Crystal  Space group  Theory  Elastic tensor component C13 [GPa]  Elastic tensor component C33 [GPa]  Elastic tensor component C44 [GPa]  Poisson's ratio (Hill)
PbSnI₄  #166  rev-vdW-DF2  8.94  19.50  6.62  0.285